Simulation summary

* a 6-layer stack of MoS2 in AbA BcB AbA BcB AbA BcB stacking, sites lettered from the bottom, anions in capitals: r2SCAN+rVV10 (remark: not checked against measurements) projected weight of the highest-energy valence band state on layer 6 from the bottom 3 %, CBM energy at the K point referenced to the top-surface vacuum level -4.443 eV, CBM weight on layer 1 from the bottom 0.00 %, CBM weight on layer 2 from the bottom 0.00 %, CBM weight on layer 3 from the bottom 50 %, CBM weight on layer 4 from the bottom 0.00 %
* Ni-doped polar orthorhombic HfO$_2$ (Pca2₁) with Ni on 3.12% of cation sites and charge-compensating vacancies on 1.56% of O sites, at zero stress, one Hf$_{31}$NiO$_{63}$ SQS realization, spatially uniform switching, roles of polar and spacer layers exchanged: DFT (LDA) (remark: the same calculation in r2SCAN+rVV10 missed its lab check; another path to the same state is lower; real films switch at far lower fields) intrinsic coercive field for forward switching, from the steepest slope of the energy path 23.0 MV/cm, ideal coercive field from the steepest point of the switching energy profile, backward 19.5 MV/cm
* a-In-Ga-Zn-O (In:Ga:Zn = 5:1:6) containing an H_i defect, per-site values, averaged: HSE06 (relaxed in HSE06) (remark: a learned potential made the glass; not checked against measurements; only 8 of 28 sites gave a value; in r2SCAN it would probably ionise first at some sites; a larger cell would probably lower r2SCAN's barrier at most sites) ΔE‡ of the lowest-barrier hop from H on metal to hydroxyl, defect charge -1 1.23 eV
* amorphous In-Ga-Zn oxide (In:Ga:Zn = 3:1:1), O atom (bonded to 3 In; 3.95 Å from the defect) at interstitial H (charge +1; as a hydroxyl; nearest metals In at 2.4 Å, In at 2.5 Å, In at 2.6 Å, Ga at 3.1 Å and In at 3.1 Å): DFT-r2SCAN (remark: not checked against measurements; a learned potential made the glass; without the cell's charged background, about 0.2 eV higher per unit of positive charge; with the core hole its sign may differ) initial-state contribution to the O 1s binding energy shift from the average over O atoms in the defect-free film -0.50 eV, initial-state contribution to the O 1s binding energy shift, referenced to the same atom with no defect present 0.17 eV
* rock-salt zirconium(III) nitride (No. 225), (001) single crystal, in-plane transport perpendicular to [110], fully diffuse surface scattering (p = 0): r2SCAN + a Boltzmann size-effect model (remark: not checked against measurements; its bulk resistivity comes from a calculation that missed its lab check; the phonons aren't converged) square-wire resistivity at 295 K and 5 nm linewidth 27.3 μΩ·cm, square-wire resistivity at 295 K and 10 nm linewidth 20.4 μΩ·cm, square-wire resistivity at 295 K and 20 nm linewidth 17.1 μΩ·cm
* initially clean bixbyite In$_2$O$_3$(111) with 6.8 O atoms per nm² each replaced by 2 F, reaction O(surface) + F2(g) → 2 F(surface) + 1/2 O2(g), cell area 1.78 nm²: HSE06//r2SCAN+rVV10 (remark: not checked against measurements; a rebuilt layer, which a real surface needn't reach) cumulative average reaction energy up to this coverage, starting from zero -4.57 eV
* dissociative (e,2e) ionization of gas-phase Co(SiCl$_3$)(CO)$_4$ to CO⁺ and neutral Co(SiCl$_3$)(CO)$_3$: r2SCAN-D4//ωB97X-D3(BJ) (remark: not checked against measurements; the double hybrid and the other functionals disagree) thermochemical threshold E$_{th}$(0 K) 15.56 eV
* gaseous LuF, name: lutetium monofluoride: B2GP-PLYP-D3(BJ)//ωB97X-D3(BJ) (remark: not checked against measurements) vertical ionization energy 7.10 eV, adiabatic ionisation potential (AIP) 7.08 eV
* clean amorphous InGaZnO$_4$ surface, I atom (bonded to 3 Zn of the surface) of reacted SiH2I2 (split into H2ISi (on O) and I (on Zn)), coverage 0.86 × 10¹⁴ cm⁻²: r2SCAN ΔSCF on r2SCAN+rVV10 geometries (remark: not checked against measurements; one small patch, and a learned potential made the glass; other products may be lower) ΔBE(I 3d5/2) vs. I bonded to Si in SiH$_2$I$_2$(g) -0.06 eV, initial-state contribution to the iodine 3d5/2 chemical shift from iodine bonded to silicon in SiH$_2$I$_2$ vapour 1.41 eV, core-hole screening part of the I 3d5/2 CLS relative to I bonded to Si in an isolated SiH$_2$I$_2$ molecule -1.47 eV
* stepped Mo(321) with one Mo atom at a depth of 2.3 Å replaced by Mn: rev-vdW-DF2 (remark: this method missed its lab check on pure metals; reference state: its moment differs between functionals, so its structure may too) segregation energy E$_{seg}$ with respect to the same type of site at a depth of 4.0 Å (negative if this site is favoured) -0.03 eV
* TiO$_2$ (anatase, 8 f.u.) with Bi on 1 of the Ti sites and 1 H in interstitial positions, minimum-energy configuration among those examined, symmetry P1, at zero applied stress, ideal anatase axes ordered a ≤ b: DFT (LDA) (remark: not checked against measurements; includes local shifts around the defects) mean Ti polar displacement along the a axis 0.037 Å, mean Ti polar displacement along the b axis 0.027 Å, polar displacement parallel to c averaged over titanium sites 0.057 Å
* organosilicate glass (SiCOH) with CH3/Si = 1 (Si$_{22}$C$_{22}$O$_{33}$H$_{66}$ model), reaction Si-CH3 + H2O → Si-OH + CH4 of one molecule with one Si-CH3 bond, activated complex formed at one 1.84 Å bond taken as typical, where the attacked silicon bonds to 3 O and 1 C and the departing carbon to 3 H and 1 Si, making angles of 111°, 111° and 111° with the bond: r2SCAN+rVV10 (remark: the glass is a bond-switching model) imaginary normal-mode frequency with the remainder of the glass matrix immobilized 1145 cm-1, distance between the attacked Si and the leaving C 2.18 Å, distance between the attacked Si and the O of the molecule 1.85 Å, distance between the O of the molecule and the transferred H 1.14 Å, distance between the leaving-group carbon and the transferring hydrogen 1.45 Å
* copper (No. 225), suspended (100)-oriented film, 1.07 nm in thickness,, 6 atomic planes, ordered array of 7.8 O adatoms per nm² on the upper surface: PBEsol on rescaled r2SCAN geometries (remark: not checked against measurements) surface binding energy per adsorbed O atom with respect to ½ O$_2$ (negative if favourable, not ZPE-corrected) -1.98 eV
* a-SiO$_2$ in the dried state (surface concentration of free OH: 1.4/nm²) with Si sites that are strained and exposed, reaction GeH4 → GeH3* + H* (opening one of the surface's Si-O bonds), surface cell area 1.45 nm², p = 10 Pa: transition-state theory on optB88-vdW//r2SCAN+rVV10 (remark: r2SCAN+rVV10 missed its lab check on sticking probabilities; one patch of a glass that a learned potential made; the slab has a lower form) Arrhenius parameter E$_a$ for the rate constant from the adsorbed state at 250 °C 0.58 eV, log10(k/s⁻¹) from the adsorbed state at 250 °C 5.3, log10 of the reverse rate constant in s⁻¹ at 250 °C 1.2, log₁₀ of the forward reaction rate per surface site (s⁻¹) at 250 °C, back reaction ignored -1.3
* GeSi$_3$ (No. 115), substitutional palladium impurity at the silicon site, ordered alloy, 4-fold Si-coordinated 1c site, mean host bond length 2.36 Å: DFT-r2SCAN closest palladium–silicon distance, charge state -1 2.32 Å, off-centre displacement of the Pd atom at charge -1 0.18 Å
* reaction NiPr⁺(g, rearranged) → (CH$_3$)$_2$CN(g) + H⁺(g), parent molecule: isopropylnitrene: ωB97M-V//ωB97X-D3(BJ) (remark: not checked against measurements) 0 K dissociation energy 8.21 eV
* Mo/o-Hf$_{0.5}$Zr$_{0.5}$O$_2$/Mo stack in short circuit ((001)-oriented Pca2_1 film, (110)-oriented metal), 8 cation monolayers of ordered alloy, misfit taken up by straining the bcc Mo, abrupt interfaces, no domain walls, 1/6 ML of O added at the top interface (ML = one per outermost cation), upward polarization referred to cubic fluorite: r2SCAN+rVV10 (remark: not checked against measurements) out-of-plane internal field E$_{int}$ in the film (positive if parallel to the polarization) -0.6 MV/cm
* additional H atom in a-Ta$_4$N$_5$, averaged over cells, 50% occupancy of the most stable site in equilibrium with ideal H$_2$ gas: DFT-r2SCAN (remark: not checked against measurements; a learned potential made the glass) log₁₀(P$_{gas}$/1 bar) at T = 25 °C -3.2, log₁₀(P$_{gas}$/1 bar) at T = 100 °C -1.2, log₁₀(P$_{gas}$/1 bar) at T = 400 °C 2.4
* wurtzite gallium mononitride (No. 186), substitutional sulfur impurity at the nitrogen site paired with the nitrogen self-interstitial, charge 0, Cs symmetry, local vibrational mode: the 4th highest of 4, shared by the defect's N and S, in a phonon gap: DFT-r2SCAN fraction of the mode's kinetic energy localized on the defect's N atom 0.40, kinetic energy fraction of the mode localized on the larger contributor of the 2 Ga neighbors at 1.87 Å from the defect N 0.15, squared amplitude of the normalised mass-weighted eigenvector on a Ga atom 1.87 Å from the defect N, smaller of 2 such values 0.15, fraction of the mode's kinetic energy localized on the defect's S atom 0.14, mode KE fraction on one Ga (2.16 Å from defect S) 0.04, inclination to the c axis of the motion of the nitrogen atom in the defect 65 °
* BN (F-43m), interstitial Zn, charge +2, no free-carrier scattering: r2SCAN + T-matrix and Boltzmann transport (remark: this method missed its lab check on dopants that give free carriers; the defect's scattering is probably a little low) defect concentration for a 10% reduction in lattice thermal conductivity at 300 K 2.3e+18 per cm³, defect concentration for a 50% reduction in lattice thermal conductivity at 300 K 3.4e+19 per cm³
* clean Si(001)-2×1 with one As atom at the nearest top-layer site of the same type, not bonded to the site, reaction GeH4(g) → GeH3* + H* (dissociative adsorption) at the two atoms of one dimer (bare Si and bare Si), surface supercell of 2.36 nm²: r2SCAN+rVV10 (remark: this method missed its lab check on barriers) activation barrier from the adsorbed state 0.32 eV, TS energy vs. separated reactants -0.08 eV, E$_a$,rev 2.38 eV
* amorphous In-Zn oxide (In:Zn = 1:5), O atom (bonded to 2 In and 2 Zn at 2.01 to 2.27 Å), defect-free, quenched sample 1: LAK on r2SCAN geometries (remark: such values missed their lab check; a learned potential made the glass) ¹⁷O quadrupole coupling constant (C_Q) -2.61 MHz
* clean Co(0001), reaction [C4H9S]* + HfCl4 → Cl* + [C4H9S]HfCl3 at a full inhibitor layer of butanethiol (bound by BuSH → C4H9S* + ½ H2; 6.1 per nm²), less one molecule per cell,, surface cell area 1.47 nm², p = 10 Pa: transition-state theory on r2SCAN+rVV10 (remark: not checked against measurements; from a constrained structure, not a true saddle; the products lie above the transition state; the top may be a constrained point on the way into the layer; with estimated vibrations) Arrhenius parameter E$_a$ for the rate constant from the adsorbed state at 250 °C 0.52 eV, log₁₀ of the Arrhenius prefactor for the surface reaction starting from the adsorbed state, in s⁻¹, at 250 °C 13.6, log10(k/s⁻¹) from the adsorbed state at 250 °C 8.5, log10 of the reactive sticking probability at 250 °C -9.1
* monoclinic zirconium oxide, substitutional lead impurity at the zirconium site, net charge 0 e: DFT-r2SCAN Zr Bader charge (one atom, 3.6 Å from the defect center) 2.66 e, O Bader charge (one atom, 3.6 Å from the defect center) -1.30 e